Calculated properties

crystal; space group; case; functional; remark; result
LaGeI; P-3m1, trigonal; r2SCAN-optimized geometry; r2SCAN with spin–orbit coupling; without dispersion, so weakly bound layers or chains may lie too far apart; "ballistic conductance per area (across the (0001) plane) 0.0234 ×10¹⁵ S/m²; ballistic conductance per area (across the (10-10) plane) 0.241 ×10¹⁵ S/m²; ballistic conductance per area (across the (11-20) plane) 0.252 ×10¹⁵ S/m²; ballistic conductance per area (across the (10-11) plane) 0.230 ×10¹⁵ S/m²"
Au2Nb3; I4/mmm, tetragonal; r2SCAN-optimized geometry; r2SCAN with spin–orbit coupling; -; "ballistic conductance per area (across the (001) plane) 0.450 ×10¹⁵ S/m²; ballistic conductance per area (across the (100) plane) 0.657 ×10¹⁵ S/m²; ballistic conductance per area (across the (110) plane) 0.651 ×10¹⁵ S/m²; ballistic conductance per area (across the (101) plane) 0.650 ×10¹⁵ S/m²; ballistic conductance per area (across the (111) plane) 0.649 ×10¹⁵ S/m²"
BaIn2; Imma; r2SCAN structure, axes a < b < c; hybrid DFT (HSE06); -; ballistic conductance per area (across the (111) plane) 0.124 ×10¹⁵ S/m²
hexagonal rhenium diboride; -; -; DFT (PBEsol); not checked against measurements; "ballistic conductance per area (across the (0001) plane) 0.919 ×10¹⁵ S/m²; ballistic conductance per area (across the (10-10) plane) 0.478 ×10¹⁵ S/m²; ballistic conductance per area (across the (11-20) plane) 0.470 ×10¹⁵ S/m²; ballistic conductance per area (across the (10-11) plane) 0.589 ×10¹⁵ S/m²; ballistic conductance per area (mean over all planes) 0.695 ×10¹⁵ S/m²"